DFT results

anatase HfO2 (I41/amd), (001) surface, 10.6 Å film by PW91 → ionization potential 5.95 eV
alpha-quartz SiO2, (0001) facet, t_film = 7.3 Å by DFT (LDA) → ionization potential 8.53 eV [experiment: SiO2 (amorphous): ionisation energy = 9.4 eV]
rock-salt GeTe (No. 225), (100) facet, t_film = 6.0 Å by RPBE → ionization potential 3.86 eV
PbBr2 (No. 166), two-dimensional structure, 2L by r2SCAN+rVV10 → ionization potential 7.26 eV
Ga2S3 (No. 167), (11-20) facet, t_film = 6.2 Å by r2SCAN+D3(BJ) → ionization potential 6.46 eV
BiSbTe3 (No. 160), two-dimensional structure, 2L by DFT (LDA) (remark: doubtful) → ionization potential 5.11 eV
CdCl2 (R-3m), sheet, 1 layer by PBE0@PBE → ionization potential 9.35 eV
Ge2SbAuTe5 (P3m1), (11-20) surface, 8.6 Å film by DFT-PBE → ionization potential 4.66 eV
KInS2 (No. 122), (110) facet, t_film = 10.1 Å by DFT-PBEsol → ionization potential 5.31 eV
WS2, two-dimensional structure by PBEsol+SOC → ionization potential 5.50 eV
Na2HgO2, thin film exposing the (110) face, with a thickness of about 7 Å by LAK → ionization potential 5.11 eV
SiSSe (No. 156), two-dimensional structure, 3L by HSE06@PBE (remark: doubtful) → ionization potential 6.47 eV
GeSb2Se2Te2, two-dimensional structure by DFT-HSE06 (remark: doubtful) → ionization potential 6.28 eV
PbTe, thin film exposing the (010) face, with a thickness of about 8 Å by DFT (LDA) → ionization potential 4.90 eV
MoSTe, neutral tellurium on the sulfur site in a sheet, 36-atom supercell by DFT-HSE06 (remark: doubtful) → ionization potential 4.94 eV
GaS, two-dimensional structure by MS2 → ionization potential 6.50 eV
CdZn2Te3 (No. 156), (11-20) facet, t_film = 6.5 Å by PBE+D3 → ionization potential 5.15 eV
In4AlP3As2 (R3m), (11-20) surface, 6.3 Å film by DFT-HSE06 → ionization potential 5.60 eV
GeSi3C3Sn (P3m1), (11-20) surface, 6.7 Å film by DFT (LDA) → ionization potential 4.80 eV
4H-Ge, (0001) facet, H-terminated 13.3 Å slab by DFT-PBE → ionization potential 4.37 eV
ZrPtS2Se2 (No. 6), two-dimensional structure, 2L by DFT (LDA) (remark: doubtful) → ionization potential 5.45 eV
ordered Hf0.75Ti0.25O2 (No. 71), (001) facet, t_film = 10.1 Å by optB88-vdW → ionization potential 6.96 eV
ordered Ge0.75Si0.25 (No. 44), (010) facet, H-terminated 6.5 Å slab by r2SCAN+D3(BJ) → ionization potential 4.63 eV
CdHgZnS3 (No. 156), (11-20) facet, t_film = 8.2 Å by revPBE → ionization potential 5.82 eV